We ran PBE0@PBE on a 2D slab of 10H-PbI₂ (layer count 1) and found that its CBM depth below vacuum is 3.18 eV. We ran DFT (r2SCAN) on the (0001) surface of InCu3O2 (space group R-3m) (13.0 Å film) and found that its CBM depth below vacuum is 3.97 eV. We ran DFT-PBE on chalcostibite CuSbS₂(100) surface (slab thickness = 9.0 Å) and found that its CBM depth below vacuum is 4.74 eV. In the lab, CuSbS2 (Pnma) shows an electron affinity of 3.43 eV (XPS). When the (11-20) surface of InScN2 (space group P3m1) (7.1 Å film) is calculated with AM05, the CBM depth below vacuum is 2.88 eV. When a 2D slab of PbFCl-type CaHBr (layer count 1) is calculated with PBE+D3(BJ), the CBM depth below vacuum is 2.62 eV. When a 2D slab of BN (space group P6̄m2) (3-layer) is calculated with optB88-vdW, the CBM depth below vacuum is 1.82 eV. Measurements on BN (cubic, F-43m) find an electron affinity of -0.3 eV. When chalcopyrite LiInTe₂(110) surface (slab thickness = 6.9 Å) is calculated with DFT-PBEsol, the CBM depth below vacuum is 3.83 eV. When Pb₅S₄Se(100) surface (space group C2/m) (slab thickness = 18.5 Å) is calculated with HSE06@PBE (remark: doubtful: the step to a band edge, which was taken from another method's bands, may not hold here), the CBM depth below vacuum is 3.73 eV.